SiMe3Cl adsorbed on AlN(10-10), with one NH2 on each top Al and one H on each top N, molecular adsorption, coverage 1.08 nm⁻² | HSE06-D3//r2SCAN+rVV10 (remark: not checked against measurements) | adsorption energy (negative if bound) -0.50 eV
H2 on the Si-terminated IrSi(011) surface (axes b < a < c) with a precoverage of 8.9 Cl per nm², 1.57 nm² surface supercell | r2SCAN+rVV10//rev-vdW-DF2 (remark: the same calculation in rev-vdW-DF2 missed its lab check on clean surfaces) | adsorption energy E_ads (negative = bound) -0.26 eV
adsorbed N2H4 on an isolated S-deficient MoS2 monolayer, one out of every 16 upper-face S atoms being absent, molecular adsorption, coverage 0.72 nm⁻² | HSE06-D3//r2SCAN+rVV10 (remark: not checked against measurements) | adsorption energy (negative if bound) -0.53 eV
SiMe3(NHSiMe3) adsorbed on hydroxylated hexagonal La2O3(0001), with 10.0 OH per nm², molecular adsorption, coverage 0.83 nm⁻² | ωB97M-V//r2SCAN+rVV10 (remark: not checked against measurements; one of several forms of this termination; the surface is metastable, as it has a lower form; a bond of the surface opens) | adsorption energy (negative if bound) -1.03 eV
Hf(NEtMe)4 adsorbed on hydroxylated wurtzite ZnO(0001), with 5.6 bridging OH per nm², coverage 0.69 per nm², intact | rev-vdW-DF2//r2SCAN+rVV10 (remark: not checked against measurements; the slab has an unscreened polarization field; a bond of the surface opens) | adsorption energy (negative if bound) -2.27 eV
H2 adsorbed on Ru(10-15) precovered with 2.4 Me-amd per nm², 1.69 nm² cell, Me-amd: N,N'-dimethylacetamidinate | r2SCAN+rVV10//rev-vdW-DF2 (remark: the same calculation in rev-vdW-DF2 missed its lab check on clean surfaces; an adsorbed state may be short-lived; it may split as it lands) | adsorption energy E_ads (negative = bound) -0.59 eV
Al(CH3)2Cl* on acac-precovered NiAl(110) (mixed Al–Ni termination, 2.4 acac ligands/nm²), 1.64 nm² cell, acac: acetylacetonate | RPBE//rev-vdW-DF2 (remark: the same calculation in rev-vdW-DF2 missed its lab check on clean surfaces) | adsorption energy E_ads (negative = bound) 0.58 eV
SiH3CH3 adsorbed on Ni/Si-terminated NiSi(111) precovered with 0.6 iPr-dad per nm², 1.54 nm² cell, iPr-dad: 1,4-diisopropyl-1,4-diazabutadiene | optB88-vdW//rev-vdW-DF2 (remark: the same calculation in rev-vdW-DF2 missed its lab check on clean surfaces; an adsorbed state may be short-lived) | adsorption energy E_ads (negative = bound) -0.46 eV